DFT results

formula; system; theory; result
wurtzite GaN alloyed with Sc at 8.33% of the cation sites; (0001) film, -1% biaxial strain, one Ga44Sc4N48 SQS; r²SCAN+rVV10; "cell volume per cation 22.76 Å³; c-to-a ratio 1.645; ū (cell-averaged internal parameter) 0.3754; mean biaxial stress (tension positive) -4.3 GPa"
polar orthorhombic (Pca21) HfO2 with Ba on 3.12% of the cation sites and compensating vacancies on 1.56% of the O sites; (001) film, -3% biaxial strain, Hf31BaO63 SQS cell, homogeneous polarization switching with polar and spacer layers interchanged; r²SCAN+rVV10; "volume per cation site at the transition state 32.11 Å³; computed band gap (at the transition state) 4.57 eV"
lutetium- and tantalum-codoped HfO2, space group Pbcn (No. 60), cation-site fractions 6.25% Lu and 6.25% Ta; σ = 0, single SQS configuration, Hf28Lu2Ta2O64; r²SCAN+rVV10; cell volume per cation 36.51 Å³
sphalerite-type Al0.75Sc0.25N with In occupying 2.08% of the cation sublattice; σ = 0, single SQS configuration, Al35Sc12InN48; r²SCAN+rVV10; cell volume per cation 22.82 Å³